Simulation summary

Within learned potential, on a structure that it relaxed and DFT didn't, the (20-21) surface of LaRh6ZnGe3 [P-6m2] is found to have a N adsorption energy from a machine-learned potential (structure relaxed with the same potential) of -0.73 eV, an O adsorption energy from a machine-learned potential (structure relaxed with the same potential) of -0.40 eV and an adsorption energy of N relative to that of O from a machine-learned potential (structures relaxed with the same potential) of -0.33 eV.
The (001) surface of WIr2 [Pnma] was studied in learned potential, on a structure that it relaxed and DFT didn't, where its N adsorption energy from a machine-learned potential (structure relaxed with the same potential) equals -0.43 eV, its O adsorption energy from a machine-learned potential (structure relaxed with the same potential) equals -1.10 eV and its adsorption energy of N relative to that of O from a machine-learned potential (structures relaxed with the same potential) equals 0.67 eV.
A (110) slab of B2 OsTi was studied in PET-MAD, on a structure that it relaxed and DFT didn't, where its N adsorption energy from a machine-learned potential (structure relaxed with the same potential) equals -1.45 eV.
Within learned potential, on a structure that it relaxed and DFT didn't, the (10-10) surface of MgRh6Ge4 [P-6m2] is found to have a N adsorption energy from a machine-learned potential (structure relaxed with the same potential) of 0.43 eV, an O adsorption energy from a machine-learned potential (structure relaxed with the same potential) of 0.09 eV and an adsorption energy of N relative to that of O from a machine-learned potential (structures relaxed with the same potential) of 0.34 eV.
Within PET-MAD, on a structure that it relaxed and DFT didn't, a (110) slab of ErRu2Sc [P4/mmm] is found to have a N adsorption energy from a machine-learned potential (structure relaxed with the same potential) of -1.52 eV.
The (001) surface of LaCo2GeSi [I4mm] was studied in learned potential, on a structure that it relaxed and DFT didn't, where its N adsorption energy from a machine-learned potential (structure relaxed with the same potential) equals -1.36 eV.
A (001) slab of CoPZr [Pnma] was studied in learned potential, on a structure that it relaxed and DFT didn't, where its N adsorption energy from a machine-learned potential (structure relaxed with the same potential) equals -1.66 eV.
Within PET-MAD, on a structure that it relaxed and DFT didn't, a (001) slab of CoIrP [P4/nmm] is found to have a N adsorption energy from a machine-learned potential (structure relaxed with the same potential) of -0.44 eV, an O adsorption energy from a machine-learned potential (structure relaxed with the same potential) of 0.45 eV and an adsorption energy of N relative to that of O from a machine-learned potential (structures relaxed with the same potential) of -0.89 eV.